Calculated properties

RPBE predicts that diffusion of the pair of substitutional P and a vacancy on Si sites along the (113) twin boundary in C54 TiSi2 (with a the shortest axis and c the longest) (remark: not checked against measurements) has an energy change on moving the defect from bulk TiSi2 to the boundary (negative if energetically favourable) of -1.66 eV.

RPBE predicts that diffusion of the Si vacancy along the coincidence interface of C54 TiSi2(001) with N-terminated TiN(111) (lattice-matched with 7:19 surface cells at a relative rotation of 4.2°, TiN lattice strained -3.1% and -3.6%, lattice parameters ordered a < b < c) (remark: the same calculation in r2SCAN missed its lab check; an idealized interface) has an energy change on moving the defect from bulk TiSi2 to the boundary (negative if energetically favourable) of -2.82 eV.